germanium-doped P6₃mc ZnO with 2.08% substitution on the zinc sublattice (8.8×10²⁰ dopant atoms/cm³), periodic array of neutral dopants, at the undoped r2SCAN lattice, site symmetry 3m, no spin-orbit coupling by DFT-r2SCAN (remark: not checked against measurements; the Fermi level is uncertain) → Fermi level above the conduction band edge 1.472 eV